LDA predicts that ScAlN2 in No. 47 has a computed smallest direct gap of 0.591 eV.
DD-RSH-CAM predicts that GaAl2P2Sb in No. 119 (-3.6% uniaxial strain along [001], other dimensions held) has a computed smallest direct gap of 1.627 eV.